{"compound": "trigonal NaScF4", "space_group": "P3_1, #144", "method": "r²SCAN", "mean atoms-in-molecules (AIM) charge on Na [e]": 0.92, "mean atoms-in-molecules (AIM) charge on Sc [e]": 2.26, "mean atoms-in-molecules (AIM) charge on F [e]": -0.80}
{"compound": "Y2MgAg", "space_group": "P4/mmm", "method": "r²SCAN", "remark": "metallic, and in good metals electrons carry most of the heat", "electronic thermal conductivity LσT at 300 K (Wiedemann–Franz) [W/(m K)]": 18, "B/G": 2.07, "longitudinal wave speed c_L [km/s]": 4.15, "transverse elastic wave velocity v_t [km/s]": 2.25, "average speed of sound [km/s]": 2.51, "T_Debye [K]": 254, "κ_ph,min [W/(m K)]": 0.55}